formula & space group & method & electronic permittivity by r2SCAN & lab value \\
\hline
orthorhombic CdGaON & Pca2_1, no. 29 & DFT-r2SCAN & 5.70 & - \\
zinc-blende InP & F-43m & DFT-r2SCAN & 9.62 & electronic permittivity = 9.6 (300 K) \\